Calculated properties

1. Cd4OF6 (space group P-42m): DFT-r2SCAN volumetric mass density 6.23 g/cm³, crystal binding energy relative to isolated atoms 3.28 eV/atom
2. Fe2La2O3Te2 (space group I4/mmm): DFT-r2SCAN volumetric mass density 6.58 g/cm³, energy relative to the most stable decomposition products 88 meV/atom, crystal binding energy relative to isolated atoms 5.46 eV/atom
3. VP2O7 (space group P21): r2SCAN+U volumetric mass density 3.34 g/cm³, energy relative to the most stable decomposition products 23 meV/atom
4. Co3Rh4Ga (space group Im-3m): DFT-r2SCAN volumetric mass density 10.39 g/cm³, crystal binding energy relative to isolated atoms 5.04 eV/atom, electronic density of states at the Fermi level N(EF) 0.57 per eV per atom
5. Ga7Te8I5 (space group Pm): DFT-r2SCAN volumetric mass density 3.43 g/cm³, energy relative to the most stable decomposition products 24 meV/atom, crystal binding energy relative to isolated atoms 2.68 eV/atom
6. FeSr2O3Cl (space group P4/nmm): r2SCAN+rVV10 volumetric mass density 4.80 g/cm³, energy relative to the most stable decomposition products -27 meV/atom, crystal binding energy relative to isolated atoms 5.36 eV/atom
7. DyCuSb2 (space group P4/nmm): DFT-r2SCAN volumetric mass density 8.60 g/cm³, energy relative to the most stable decomposition products 0 meV/atom, electronic density of states at the Fermi level N(EF) 0.30 per eV per atom
8. AgNa2I4 (space group P1): DFT-r2SCAN volumetric mass density 4.47 g/cm³, energy relative to the most stable decomposition products 19 meV/atom, crystal binding energy relative to isolated atoms 2.35 eV/atom
9. La2CaSi2 (space group P4/mbm): r2SCAN+rVV10 volumetric mass density 4.53 g/cm³, crystal binding energy relative to isolated atoms 4.82 eV/atom, electronic density of states at the Fermi level N(EF) 0.346 per eV per atom
10. Li2VPO4F2 (space group Pc): r2SCAN+U volumetric mass density 3.14 g/cm³, energy relative to the most stable decomposition products 34 meV/atom
11. H3B7O9 (space group R3): DFT-PBE volumetric mass density 0.71 g/cm³, energy relative to the most stable decomposition products 42 meV/atom, crystal binding energy relative to isolated atoms 5.99 eV/atom
12. Ga3NiY3Si2 (space group P-62m): DFT-r2SCAN volumetric mass density 5.83 g/cm³, energy relative to the most stable decomposition products 103 meV/atom, crystal binding energy relative to isolated atoms 4.60 eV/atom, electronic density of states at the Fermi level N(EF) 0.42 per eV per atom